Crystal  Space group  System  Method  Remark  Result
SrCaAg3  Cmcm  -  PET-MAD-S 1.6 (machine-learned potential)  -  volume 27 Å³ per atom
hexagonal Mg₃Y₃Pd₂Au (101̄0)  P6̄2m  6.4 Å film  DFT (PBEsol)  -  surface energy 1.3 J/m²
V2Te3  -  Bi substituting for Te (site 1 of 3) in a sheet, 8.33% Bi  DFT (PBEsol)  doubtful  work function 4.5 eV
orthorhombic HfTaPt₂Si₂  Pmn2₁  -  PET-OMAD-S (machine-learned potential)  -  transverse speed of sound in a polycrystal 2.428 km/s; elastic Debye temperature 325.9 K
monoclinic Ga₃Al₂As₄Sb  Cm  -  HSE06 hybrid DFT  -  calculated smallest direct gap 1.501 eV
TiTe  P4/nmm  sheet, 3 layers  r2SCAN meta-GGA  -  work function 3.8 eV
tetragonal WPd₆Zn  P4/mmm  neutral Pd on the Zn site, 32-atom cell, from the pure elements  HSE06 hybrid DFT  doubtful: it includes the strain energy of another functional's geometry  formation energy 1.5 eV
orthorhombic Cd₂Hg₂STe₃  Pmm2  -  r2SCAN meta-GGA  -  calculated widest gap near the Fermi level 0.215 eV; calculated gap between filled and empty levels 0.215 eV
orthorhombic Sr₂Rh₅Ge₄  Fmmm  neutral Rh vacancy (site 3 of 3), 33-atom cell  r²SCAN+SOC  -  density of states within about 0.4 eV of the Fermi level 0.385 states/eV per atom
rhombohedral LaSb₅O₁₂  R3̄m  Pb atom occupying a Sb lattice site (6-fold site), 1 in 10  DFT (PBEsol)  -  substitution energy 4.0 eV
tetragonal PtCo₂CuAl₄  I4/mmm  -  DFT (PBEsol)  -  volume 13 Å³ per atom
SrTiP2O8  C2/c  Cl substituting for O (site 4 of 4), 6.25% Cl  EV93  -  net spin moment of the cell 1 μB; largest spin moment on one atom 0.717 μB